Computed values

Q: What does v2-sregTM give for Cr3HfCN3 (space group P4/mmm)?
A: The calculated band gap is 0.00 eV.